formula; case; functional; remark; mean H-Cl ICOHP (added H bonded to 1 Cl) [eV]; mean H-Cl bond order ICOBI (added H bonded to 1 Cl)
a rearranged form of amorphous SiO2 with OH, after adsorbing 0.7 HCl per nm²; 1.45 nm² cell; r2SCAN+rVV10; "from a provisional projection; one patch of a glass that a learned potential made"; -7.62; 0.82